Computed values

Compound	Symmetry	Method	Bulk modulus B [GPa]
Mn2ReCrH2	C2/m	PBE	252